{"compound": "ordered In₀.₆Ga₀.₄P₀.₆As₀.₄", "space_group": "R3m, rhombohedral", "system": "(11-20)-oriented surface, thickness t = 4.1 Å", "method": "PBE+D3", "IP [eV]": 5.42}
{"compound": "3C-germanium carbide", "method": "GFN1-xTB (tight binding)", "K0 [GPa]": 159}